First-principles data

| Formula | Case | Functional | Remark | O 1s XPS binding energy shift (initial-state approximation) referenced to the mean of all O sites in the defect-free film [eV] | Initial-state O 1s core-level binding energy shift relative to the same atom in the defect-free structure [eV] |
|---|---|---|---|---|---|
| a-In-Zn-O (cation ratio In:Zn = 1:2) | O atom (bonded to 4 Zn; to 5 Zn without the defect; 2.88 Å from the defect) at an O vacancy holding one H (charge -1; as H on metal; the missing O was bonded to 4 Zn; nearest metals Zn at 1.7 Å, Zn at 1.8 Å, Zn at 2.3 Å, Zn at 3.2 Å and Zn at 3.4 Å) | r2SCAN meta-GGA | not checked against measurements; a learned potential made the glass; it may ionize in a larger cell; metals trap two of the electrons, and in HSE06 such forms are almost never as stable as charge +1; includes a lasting rearrangement of the glass; without the cell's charged background, about 0.2 eV higher per unit of positive charge; with the core hole its sign may differ | -0.04 | -0.02 |